Task: estimate the DFT-HSE06 result for strontium manganese fluoride (SrMn₂F₆) (P3̄1m).
Answer: largest atomic spin magnetic moment 4.642 μB

Q: What does DFT (LDA) give for cubic MnRbCl₃?
A: The largest atomic spin magnetic moment is 4.165 μB.
In the lab, MnRbCl3 (phase not stated) shows an ordered moment of 3.9 μB (for Mn, 4.2 K, from (100)+(003)+(101) magnetic lines, neutron diffraction).